Relaxed structures from a DFT study of interstitial O near the interface of amorphous HfO2 on amorphous Al2O3

They can include metastable forms and reference structures, such as a clean host or a free molecule. Learned potentials proposed many of the starting structures, and made any amorphous part.

A periodic cell (Al52Hf40O159), relaxed in r2SCAN:
251
Lattice="11 0 0 0 11 0 0 0 23.3476" pbc="T T T"
Al 3.309 7.16 0.003
O 0.753 4.518 0.141
Hf 0.05 6.554 0.239
Hf 1.188 9.496 0.335
Hf 4.688 2.31 0.44
O 2.413 0.165 0.527
O 9.668 3.082 0.504
O 3.754 5.449 0.515
O 7.127 7.26 0.635
Hf 8.165 1.848 0.817
Hf 4.512 9.992 0.949
O 1.752 7.6 1.149
O 10.059 8.232 1.149
Hf 8.071 8.947 1.088
O 4.424 7.821 1.312
O 8.593 10.986 1.478
O 7.478 4.963 1.583
O 0.98 1.93 1.672
Hf 5.351 5.819 1.841
O 6.309 9.831 1.781
O 4.39 1.163 2.005
O 5.057 3.761 1.958
O 10.189 5.651 2.016
Hf 0.063 3.766 2.139
O 0.888 9.832 2.356
O 7.046 1.759 2.624
O 3.442 9.93 2.63
Hf 2.328 0.703 2.747
O 1.645 4.392 3.014
Hf 2.893 7.989 3.039
Hf 10.665 8.287 3.149
O 8.417 9.019 3.167
Hf 8.413 5.247 3.329
O 3.903 6.273 3.318
Hf 7.358 10.88 3.366
O 9.53 3.466 3.519
O 6.583 6.446 3.486
Hf 5.254 2.614 3.655
O 1.192 7.138 3.666
O 3.454 1.791 4.135
O 9.388 6.941 4.186
O 7.07 3.959 4.341
O 1.219 0.834 4.433
O 8.93 0.546 4.487
O 4.466 4.201 4.601
Hf 2.555 5.163 4.591
Hf 7.421 7.925 4.732
O 6.312 9.74 4.715
O 3.156 8.546 4.928
Hf 8.365 2.495 5.041
O 10.732 9.126 4.961
O 6.413 1.546 5.15
Hf 10.73 0.071 5.478
O 1.869 3.491 5.54
Hf 5.659 5.542 5.613
O 7.693 6.054 5.772
O 5.705 7.572 5.832
O 1.219 6.027 6.012
Hf 4.585 9.247 6.006
O 4.139 0.235 6.081
Hf 2.574 1.593 6.077
O 9.963 5.046 6.13
Hf 10.401 7.15 6.112
O 10.255 2.069 6.178
O 8.532 8.601 6.231
O 3.738 5.887 6.39
O 1.366 10.976 6.818
O 8.045 3.117 6.916
O 4.294 2.777 6.997
Hf 0.568 4.068 6.97
Hf 5.616 1.212 7.154
O 0.816 8.183 7.287
O 9.845 10.607 7.407
O 7.67 0.769 7.511
O 6.195 4.939 7.476
Hf 8.34 5.062 7.487
Hf 2.433 6.91 7.606
Hf 7.865 9.792 7.637
O 5.816 10.08 7.712
O 1.57 2.386 7.806
O 3.653 8.63 7.824
O 9.475 6.896 7.883
Hf 9.373 1.766 8.084
O 1.527 5.205 8.324
O 10.033 3.759 8.412
Hf 0.559 9.897 8.36
Hf 4.816 3.978 8.605
O 3.804 0.74 8.652
O 5.943 2.307 8.939
O 4.027 5.865 9.24
Hf 4.223 9.896 9.35
O 10.995 0.811 9.358
O 8.302 5.357 9.541
O 6.596 7.277 9.452
O 8.381 9.373 9.463
Hf 2.184 1.638 9.584
O 3.139 3.474 9.684
O 2.083 10.261 9.733
O 1.927 7.228 9.788
Hf 9.168 7.29 9.882
O 10.845 8.677 9.893
O 8.837 2.135 9.997
O 5.963 8.482 10.018
Hf 2.152 5.247 10.254
Hf 9.563 4.023 10.522
O 5.789 10.862 10.51
O 0.736 3.829 10.559
O 5.589 4 10.815
Hf 4.77 6.949 10.779
Hf 5.596 1.867 10.889
O 10.364 6.064 11.009
O 3.677 8.71 11.006
O 3.716 1.487 11.226
Hf 1.467 8.754 11.203
Hf 7.336 9.735 11.208
Hf 10.241 0.824 11.289
O 1.292 1.462 11.566
O 8.388 7.972 11.616
O 8.264 0.366 11.834
O 3.274 5.999 11.911
O 10.169 2.668 12.121
O 8.266 4.385 12.093
Al 6.539 4.666 12.118
O 6.218 6.438 12.109
O 0.013 10.099 12.092
Al 0.867 3.187 12.216
Al 2.756 1.218 12.72
O 6.487 2.129 12.707
Al 10.714 6.269 12.743
O 1.127 7.408 12.767
Al 7.493 7.345 13.044
O 0.636 4.783 13.082
O 6.787 9.121 13.067
O 2.158 10.505 13.238
O 2.251 2.926 13.341
Al 8.171 1.388 13.375
O 4.295 0.657 13.621
O 9.068 6.33 13.591
Al 2.775 6.631 13.561
O 9.849 0.72 13.724
O 6.6 4.549 13.913
Al 0.374 10.66 13.867
Al 8.392 4.55 14.014
O 3.566 8.222 13.97
Al 5.643 1.581 14.196
O 8.677 2.823 14.349
Al 3.599 10.046 14.261
O 4.392 5.867 14.444
O 7.039 0.52 14.556
Al 1.54 4.119 14.661
Al 6.833 9.761 14.718
O 6.759 7.288 14.778
O 0.898 1.213 14.895
Al 10.27 2.115 14.942
O 1.98 5.869 15.034
Al 4.902 7.536 15.003
Al 5.377 4.611 15.153
O 10.855 9.631 15.214
O 10.864 3.825 15.349
O 5.182 9.511 15.332
O 5.216 2.789 15.432
O 8.24 9.189 15.623
O 8.445 5.205 15.821
O 3.123 10.864 15.778
Al 8.219 7.308 15.91
Al 2.223 1.378 16.033
O 2.43 3.229 15.974
O 9.991 7.083 16.223
O 9.698 1.219 16.358
Al 10.273 5.195 16.44
Al 9.351 10.422 16.355
Al 0.074 8.453 16.507
O 4.29 7.322 16.663
Al 2.33 6.282 16.783
O 5.861 4.907 16.888
Al 4.351 10.316 17.014
O 1.643 7.932 17.148
Al 5.531 2.38 17.194
Al 7.642 4.672 17.338
O 0.771 5.511 17.331
O 5.361 0.7 17.43
O 7.269 2.858 17.37
O 7.357 7.184 17.49
Al 8.54 1.664 17.575
O 10.362 9.691 17.638
O 8.029 10.988 17.602
O 2.525 1.577 17.741
Al 2.556 3.416 17.769
Al 5.603 7.614 17.8
O 3.218 5.184 17.895
O 9.63 4.403 17.956
O 5.503 9.323 18.03
O 2.951 10.09 18.191
O 4.432 3.17 18.425
Al 4.923 4.983 18.465
Al 2.12 8.671 18.685
Al 6.828 10.306 18.666
O 1.193 3.549 18.943
Al 0.192 5.046 19.009
O 9.146 2.075 19.148
O 7.635 5.145 19.072
Al 2.695 0.526 19.243
O 5.324 6.591 19.174
Al 10.7 10.388 19.237
Al 8.003 7.017 19.269
O 0.863 0.653 19.53
O 9.717 6.942 19.514
O 7.624 8.911 19.494
Al 8.841 3.868 19.597
O 0.698 9.011 19.689
O 1.123 6.278 19.941
O 3.076 7.932 19.932
O 6.71 0.46 20.097
Al 1.007 2.317 20.196
O 2.759 2 20.296
O 5.37 4.452 20.277
Al 3.988 3.221 20.386
O 9.463 10.802 20.399
Al 8.275 1.3 20.541
O 10.297 4.254 20.545
Al 0.011 7.577 20.457
O 3.796 10.66 20.525
Al 2.696 6.322 20.763
O 7.865 3.074 20.883
Al 5.733 6.112 20.985
O 7.264 7.016 20.997
O 2.988 4.544 21.106
Al 3.988 8.907 21.135
Al 7.248 8.758 21.203
Al 5.29 0.336 21.258
O 5.082 2.264 21.419
O 5.663 9.4 21.567
Al 6.397 3.511 21.652
O 4.328 6.98 21.712
O 0.476 2.417 21.904
Al 9.541 10.644 22.145
O 0.077 8.102 22.172
O 8.47 1.023 22.319
Al 10.377 3.878 22.346
O 6.398 5.123 22.416
O 1.939 6.353 22.408
O 8.393 9.32 22.437
O 9.443 5.55 22.719
O 3.114 8.975 22.767
Al 2.503 4.571 22.884
O 0.077 10.966 22.898
O 5.165 0.422 23.035
O 2.82 2.808 23.22
Al 1.343 1.554 23.279
O 6.623 2.744 23.307
Al 7.783 5.739 23.339

A periodic cell (Al52Hf40O159), relaxed in r2SCAN:
251
Lattice="11 0 0 0 11 0 0 0 23.3476" pbc="T T T"
Al 3.312 7.163 0.013
O 0.757 4.52 0.142
Hf 0.053 6.557 0.247
Hf 1.198 9.503 0.336
Hf 4.697 2.309 0.444
O 2.423 0.172 0.521
O 9.671 3.086 0.501
O 3.757 5.455 0.526
O 7.124 7.269 0.622
Hf 8.171 1.85 0.816
Hf 4.521 9.993 0.957
Hf 8.075 8.949 1.095
O 1.751 7.608 1.164
O 10.056 8.229 1.158
O 4.429 7.822 1.321
O 8.595 10.987 1.473
O 7.481 4.983 1.587
O 0.985 1.936 1.667
Hf 5.365 5.823 1.838
O 6.312 9.825 1.807
O 4.402 1.16 2.008
O 5.066 3.764 1.957
O 10.194 5.65 2.018
Hf 0.064 3.766 2.138
O 0.884 9.855 2.35
O 7.054 1.765 2.623
O 3.438 9.932 2.628
Hf 2.33 0.711 2.746
O 1.645 4.404 3.016
Hf 2.913 7.991 3.056
Hf 10.681 8.311 3.151
O 8.436 9.037 3.174
Hf 8.427 5.262 3.337
O 3.928 6.279 3.344
Hf 7.367 10.891 3.372
O 9.523 3.464 3.502
O 6.593 6.482 3.476
Hf 5.259 2.617 3.658
O 1.205 7.154 3.692
O 3.454 1.801 4.131
O 9.413 6.958 4.18
O 7.063 3.971 4.324
O 1.216 0.859 4.417
O 8.941 0.561 4.488
O 4.449 4.196 4.603
Hf 2.548 5.167 4.597
Hf 7.451 7.944 4.736
O 6.374 9.766 4.769
O 3.184 8.561 4.934
Hf 8.364 2.508 5.033
O 10.737 9.149 4.965
O 6.418 1.564 5.152
Hf 10.741 0.098 5.471
O 1.857 3.507 5.551
Hf 5.644 5.571 5.554
O 7.703 6.054 5.709
O 5.732 7.595 5.842
O 1.228 6.029 6.037
Hf 4.598 9.264 6.043
O 4.147 0.249 6.081
Hf 2.594 1.622 6.081
O 9.968 5.012 6.063
Hf 10.451 7.152 6.101
O 10.266 2.083 6.188
O 8.571 8.529 6.284
O 3.744 5.908 6.391
O 1.39 0.007 6.802
O 8.066 3.136 6.904
O 4.269 2.781 6.995
Hf 0.568 4.08 6.994
Hf 5.609 1.223 7.186
O 0.847 8.211 7.283
O 6.186 4.918 7.378
Hf 8.337 5.087 7.393
O 9.863 10.622 7.398
O 7.678 0.801 7.519
Hf 2.454 6.936 7.626
Hf 7.879 9.816 7.593
O 5.837 10.093 7.703
O 1.573 2.398 7.826
O 3.654 8.661 7.843
O 9.645 6.76 7.907
Hf 9.379 1.781 8.084
O 1.575 5.208 8.332
Hf 0.616 9.941 8.342
O 10.02 3.794 8.444
Hf 4.824 4.026 8.572
O 3.854 0.751 8.674
O 5.961 2.382 8.913
O 4.089 5.918 9.275
O 10.99 0.809 9.361
O 7.413 6.476 9.404
O 8.355 9.295 9.392
Hf 4.279 9.877 9.424
O 8.2 5.229 9.484
Hf 2.217 1.635 9.596
O 3.178 3.486 9.686
O 2.105 10.292 9.742
O 1.943 7.236 9.809
Hf 9.339 7.357 9.868
O 10.873 8.744 9.885
O 8.833 2.129 10.003
O 5.818 8.486 10.042
Hf 2.178 5.241 10.262
O 5.834 10.962 10.447
O 0.77 3.811 10.571
Hf 9.599 3.961 10.57
O 5.596 4.03 10.813
Hf 4.721 7.027 10.847
Hf 5.582 1.919 10.866
O 10.376 6.019 11.002
O 3.597 8.762 11.123
Hf 7.243 9.639 11.112
O 3.713 1.496 11.246
Hf 1.484 8.786 11.249
Hf 10.223 0.772 11.29
O 1.292 1.438 11.579
O 8.447 7.968 11.595
O 8.266 0.27 11.801
O 3.235 5.995 11.946
O 10.177 2.652 12.097
O 8.267 4.396 12.071
Al 6.537 4.696 12.106
O 6.226 6.461 12.089
O 0.018 10.078 12.11
Al 0.887 3.157 12.223
Al 2.755 1.198 12.73
O 6.489 2.098 12.684
Al 10.713 6.247 12.746
O 1.103 7.403 12.782
Al 7.524 7.35 13.016
O 6.775 9.095 13.026
O 0.622 4.754 13.091
O 2.152 10.483 13.248
Al 8.154 1.332 13.333
O 2.253 2.906 13.36
O 4.287 0.637 13.632
O 9.069 6.312 13.585
Al 2.75 6.622 13.585
O 9.854 0.713 13.694
O 6.596 4.546 13.895
Al 0.37 10.65 13.877
Al 8.386 4.532 14.009
O 3.549 8.203 13.991
Al 5.647 1.56 14.181
O 8.666 2.797 14.304
Al 3.595 10.028 14.271
O 7.036 0.489 14.534
O 4.386 5.855 14.452
Al 1.529 4.097 14.671
Al 6.828 9.727 14.684
O 6.763 7.287 14.761
O 0.884 1.198 14.905
Al 10.249 2.1 14.93
O 1.964 5.849 15.046
Al 4.901 7.521 15.006
Al 5.377 4.597 15.144
O 10.843 9.621 15.219
O 5.181 9.496 15.323
O 5.223 2.776 15.416
O 10.848 3.804 15.354
O 8.233 9.177 15.612
O 8.437 5.184 15.814
O 3.112 10.845 15.785
Al 8.211 7.301 15.903
Al 2.213 1.362 16.041
O 2.422 3.214 15.984
O 9.982 7.07 16.222
O 9.67 1.203 16.34
Al 10.263 5.18 16.441
Al 9.335 10.406 16.355
Al 0.065 8.441 16.511
O 4.293 7.314 16.668
Al 2.316 6.268 16.792
O 5.856 4.891 16.884
Al 4.35 10.308 17.015
Al 5.524 2.376 17.185
O 1.637 7.922 17.152
Al 7.637 4.66 17.337
O 0.758 5.502 17.339
O 5.349 0.698 17.418
O 7.263 2.847 17.37
O 7.355 7.174 17.488
Al 8.53 1.649 17.573
O 10.352 9.682 17.64
O 8.022 10.973 17.607
O 2.516 1.564 17.748
Al 2.552 3.403 17.777
Al 5.604 7.609 17.803
O 3.21 5.176 17.901
O 9.618 4.391 17.954
O 5.505 9.318 18.033
O 2.953 10.079 18.198
O 4.427 3.163 18.424
Al 4.918 4.976 18.463
Al 2.119 8.662 18.687
Al 6.832 10.289 18.677
O 1.186 3.543 18.948
Al 0.182 5.043 19.017
O 9.145 2.062 19.143
O 7.628 5.136 19.07
Al 2.696 0.516 19.25
O 5.324 6.583 19.176
Al 10.697 10.379 19.238
Al 8.004 7.003 19.27
O 0.862 0.642 19.539
O 9.72 6.925 19.514
O 7.627 8.894 19.5
Al 8.835 3.856 19.593
O 0.693 9 19.688
O 3.074 7.926 19.939
O 1.121 6.269 19.952
O 6.71 0.449 20.099
Al 1.006 2.308 20.198
O 2.759 1.994 20.298
O 5.367 4.445 20.278
Al 3.986 3.216 20.392
O 9.46 10.792 20.4
Al 8.274 1.292 20.54
O 10.286 4.248 20.546
Al 0.009 7.569 20.462
O 3.797 10.654 20.533
Al 2.696 6.319 20.771
O 7.856 3.062 20.874
Al 5.732 6.106 20.986
O 7.268 7.004 21.001
O 2.989 4.542 21.115
Al 3.991 8.9 21.139
Al 7.252 8.745 21.212
Al 5.293 0.329 21.263
O 5.08 2.258 21.424
O 5.667 9.393 21.568
Al 6.397 3.506 21.651
O 4.331 6.978 21.717
O 0.482 2.42 21.906
Al 9.545 10.641 22.147
O 0.077 8.101 22.175
O 8.477 1.024 22.317
Al 10.381 3.881 22.346
O 6.398 5.118 22.419
O 1.944 6.358 22.418
O 8.396 9.319 22.443
O 9.447 5.554 22.721
O 3.121 8.974 22.774
Al 2.509 4.574 22.893
O 0.083 10.965 22.894
O 5.182 0.417 23.042
O 2.83 2.811 23.226
Al 1.353 1.559 23.276
O 6.629 2.744 23.307
Al 7.785 5.746 23.333

A periodic cell (Al52Hf40O159, charge -1, net moment 1 μB), relaxed in r2SCAN:
251
Lattice="11 0 0 0 11 0 0 0 23.3476" pbc="T T T"
Al 7.802 5.742 0.007
Al 3.327 7.155 0.036
O 0.773 4.51 0.148
Hf 0.07 6.544 0.251
Hf 1.195 9.483 0.336
Hf 4.716 2.288 0.436
O 2.422 0.153 0.518
O 9.682 3.091 0.514
O 3.773 5.447 0.538
O 7.128 7.262 0.634
Hf 8.183 1.841 0.819
Hf 4.521 9.993 0.98
Hf 8.088 8.948 1.114
O 1.746 7.592 1.199
O 10.063 8.211 1.153
O 4.438 7.81 1.343
O 8.6 10.969 1.437
O 0.979 1.931 1.645
O 7.505 4.981 1.608
Hf 5.396 5.802 1.838
O 6.313 9.816 1.807
O 5.082 3.736 1.931
O 4.408 1.113 1.983
O 10.232 5.657 2.037
Hf 0.083 3.758 2.147
O 0.871 9.845 2.34
O 7.035 1.747 2.568
Hf 2.292 0.673 2.72
O 3.429 9.904 2.657
O 1.677 4.39 3.009
Hf 2.954 7.959 3.099
Hf 10.719 8.246 3.139
O 8.444 9.025 3.182
Hf 8.452 5.257 3.377
O 3.979 6.256 3.361
Hf 7.318 10.882 3.39
O 9.537 3.457 3.513
O 6.626 6.471 3.494
Hf 5.248 2.573 3.636
O 1.245 7.101 3.738
O 3.417 1.766 4.066
O 9.462 6.95 4.192
O 7.056 3.936 4.307
O 8.955 0.53 4.389
O 1.162 0.829 4.369
O 4.476 4.183 4.532
Hf 2.571 5.124 4.608
O 6.356 9.704 4.747
Hf 7.537 7.96 4.793
O 6.436 1.46 5.027
Hf 8.378 2.448 5.004
O 3.25 8.424 4.992
O 10.776 9.084 4.955
Hf 5.76 5.555 5.422
Hf 10.685 0.045 5.451
O 1.807 3.486 5.529
O 7.818 5.961 5.638
O 5.802 7.526 5.854
Hf 2.541 1.535 5.982
O 4.087 0.135 6.068
O 10.12 5.027 6.109
O 1.367 6.037 6.137
Hf 10.577 7.132 6.111
Hf 4.653 9.201 6.093
O 10.211 1.994 6.163
O 8.598 8.536 6.347
O 3.88 5.668 6.463
O 4.218 2.642 6.627
O 1.354 10.953 6.727
O 8.1 3.155 6.839
Hf 0.699 4.075 7.112
Hf 5.595 1.139 7.158
O 0.931 8.192 7.339
O 7.655 0.719 7.369
O 6.268 5.037 7.379
Hf 8.428 5.056 7.393
O 9.857 10.573 7.368
Hf 2.548 6.939 7.741
O 5.864 10.051 7.727
O 1.671 2.343 7.799
Hf 7.9 9.713 7.82
Hf 4.526 4.127 7.948
O 9.728 6.737 7.904
O 3.719 8.632 7.894
Hf 9.289 1.726 8.062
O 2.07 4.986 8.287
Hf 0.603 9.969 8.311
O 5.905 2.609 8.518
O 10.067 3.783 8.466
O 4.024 0.841 8.757
O 7.437 7.811 8.829
O 4.351 5.965 9.177
O 10.898 0.894 9.323
O 8.067 5.452 9.49
Hf 4.252 9.915 9.521
O 3.668 3.354 9.627
O 2.066 10.446 9.596
Hf 2.159 1.707 9.69
O 8.61 10.098 9.676
O 8.423 2.256 9.793
O 2.024 7.097 9.82
Hf 9.415 7.335 9.846
O 10.932 8.672 9.849
Hf 6.197 6.368 9.969
O 5.801 8.463 10.199
Hf 5.29 2.189 10.432
Hf 2.696 5.203 10.356
O 5.804 0.097 10.479
O 1.382 3.631 10.542
Hf 9.228 3.934 10.496
O 5.852 4.279 10.591
O 10.287 5.888 10.945
Hf 7.232 9.849 11.146
Hf 10.185 0.614 11.224
O 3.569 1.477 11.231
O 3.463 9.131 11.182
Hf 1.528 8.722 11.266
O 8.329 7.965 11.408
O 1.177 1.29 11.628
O 10.175 2.637 11.735
O 8.201 0.496 11.913
O 6.379 6.3 11.995
Al 0.859 3.122 12.136
O 10.971 9.986 12.137
O 8.189 4.28 12.159
O 3.14 5.638 12.171
Al 6.412 4.417 12.262
O 5.928 2.582 12.496
Al 2.69 1.136 12.725
Al 10.724 6.157 12.666
O 1.105 7.329 12.72
Al 7.517 7.341 12.938
O 6.923 9.148 13.045
O 0.468 4.623 13.108
Al 8.315 1.383 13.427
O 2.137 2.803 13.387
O 2.095 10.469 13.35
O 9.079 6.334 13.512
O 4.244 0.619 13.603
Al 2.834 6.573 13.618
O 9.974 0.795 13.675
Al 0.374 10.643 13.909
Al 5.521 1.721 13.992
O 6.634 4.577 14.044
Al 8.409 4.596 14.018
O 3.547 8.202 14.027
O 8.776 2.859 14.291
Al 3.595 10.028 14.277
O 6.956 0.666 14.372
O 4.41 5.88 14.527
Al 1.519 4.063 14.64
Al 6.83 9.87 14.642
O 6.787 7.289 14.726
Al 10.336 2.129 15.008
O 1.952 5.822 15.037
Al 4.944 7.558 15.007
O 0.877 1.152 15.066
Al 5.37 4.613 15.214
O 10.788 9.631 15.237
O 5.222 9.531 15.304
O 5.184 2.787 15.423
O 10.901 3.798 15.464
O 8.183 9.272 15.623
O 8.489 5.201 15.828
O 3.167 10.856 15.811
Al 8.198 7.37 15.884
O 2.458 3.222 15.982
Al 2.273 1.369 16.065
O 9.967 7.115 16.223
O 9.595 1.209 16.314
Al 9.34 10.412 16.395
Al 10.28 5.211 16.461
Al 0.073 8.458 16.518
O 4.317 7.364 16.675
Al 2.319 6.275 16.772
O 5.877 4.92 16.923
Al 4.383 10.314 17.028
O 1.655 7.944 17.14
Al 5.528 2.369 17.172
Al 7.657 4.683 17.335
O 7.265 2.866 17.364
O 0.761 5.56 17.367
O 5.393 0.694 17.475
O 7.37 7.203 17.484
Al 8.514 1.661 17.59
O 10.37 9.693 17.663
O 8.043 10.982 17.66
O 2.571 1.582 17.771
Al 2.58 3.419 17.769
Al 5.619 7.618 17.813
O 3.229 5.194 17.888
O 9.645 4.413 17.982
O 5.515 9.322 18.056
O 2.975 10.089 18.214
O 4.448 3.179 18.433
Al 4.933 4.988 18.48
Al 2.143 8.667 18.685
Al 6.828 10.305 18.696
O 1.214 3.559 18.946
Al 0.201 5.053 19.027
O 9.158 2.079 19.146
O 7.646 5.157 19.073
O 5.34 6.595 19.191
Al 2.715 0.524 19.261
Al 8.017 7.021 19.271
Al 10.718 10.387 19.256
O 0.877 0.658 19.533
O 9.731 6.951 19.531
O 7.634 8.903 19.511
Al 8.852 3.876 19.599
O 0.721 9.01 19.698
O 3.085 7.925 19.948
O 1.131 6.271 19.979
O 6.724 0.456 20.122
Al 1.022 2.323 20.195
O 2.77 1.999 20.317
O 5.382 4.453 20.294
Al 4.001 3.218 20.396
O 9.478 10.8 20.411
Al 8.292 1.302 20.542
Al 0.028 7.581 20.471
O 10.306 4.25 20.557
O 3.801 10.655 20.552
Al 2.71 6.321 20.789
O 7.869 3.076 20.873
Al 5.75 6.112 21
O 7.284 7.005 21.008
O 3.003 4.543 21.124
Al 7.266 8.745 21.22
Al 3.998 8.897 21.152
Al 5.305 0.322 21.269
O 5.092 2.258 21.429
O 5.676 9.384 21.56
Al 6.411 3.51 21.658
O 4.341 6.974 21.731
O 0.49 2.416 21.903
O 0.106 8.102 22.185
Al 9.546 10.644 22.161
O 8.494 1.036 22.312
Al 10.392 3.874 22.356
O 6.413 5.12 22.435
O 1.961 6.353 22.439
O 8.408 9.313 22.448
O 9.46 5.55 22.732
O 3.129 8.959 22.792
Al 2.527 4.563 22.905
O 0.095 10.958 22.889
O 5.196 0.396 23.041
O 2.843 2.798 23.227
Al 1.359 1.546 23.264
O 6.647 2.736 23.296
